Computed values

At the GGA-PBE level, rhombohedral AgCo3Ti2 in R-3m shows a net spin moment of 0.39 Bohr magnetons per atom. At the GGA-PBEsol level, CoPt in R-3m (at 4 GPa) shows a net spin moment of 1.07 Bohr magnetons per atom. In experiments on CoPt (tetragonal, P4/mmm) at ambient pressure, the saturation moment per atom is 1.18 μB.